Within r2SCAN-L, WZn [P21/m] (remark: doubtful: it includes the strain energy of another functional's geometry) is found to have a heat of formation of 0.18 eV atom⁻¹.
Within DFT-r2SCAN, fluorite-type lutetium dihydride [Fm3̄m, cubic] is found to have a heat of formation of -0.77 eV atom⁻¹. When it is measured, the formation enthalpy is -49.5 kcal/mol (from dissociation pressures).
orthorhombic B₂S₃ (boron sulfide) [Cmc2₁, orthorhombic] was studied in r2SCAN+D3(BJ), where its heat of formation equals -0.51 eV atom⁻¹. When B2S3 (phase not stated) is measured, the formation enthalpy is -252 kJ/mol, or -0.522 eV/atom (298 K).
Within DFT-PBEsol, tetragonal AlAg₂Cu₂ [I4/mmm, tetragonal] is found to have a heat of formation of -0.08 eV atom⁻¹.
Within MACE-MPA-0 (machine-learned potential), orthorhombic Ni₅Re [Cmmm, orthorhombic] is found to have a heat of formation of 0.02 eV atom⁻¹.
orthorhombic Bi₄S₄Br₂ICl [Fmm2, orthorhombic] was studied in DFT (LDA), where its heat of formation equals -0.68 eV atom⁻¹.
orthorhombic AgCuBa₂Ge₆ [Amm2, orthorhombic] was studied in vdW-DF-cx (remark: doubtful: it includes the strain energy of another functional's geometry), where its heat of formation equals -0.44 eV atom⁻¹.
Within rVV10, monoclinic Sn₃TaS₅Te₂Se [Pm, monoclinic] is found to have a heat of formation of -0.47 eV atom⁻¹.